| formula | symmetry | functional | result |
|---|---|---|---|
| LaFeGe3 | Cmmm, orthorhombic | r2SCAN | minimum Fe–Ge interatomic distance 2.37 Å; minimum La–Ge interatomic distance 3.21 Å |
| Cr8Mn | I4/mmm, tetragonal | r2SCAN | minimum Cr–Cr interatomic distance 2.56 Å; minimum Cr–Mn interatomic distance 2.58 Å |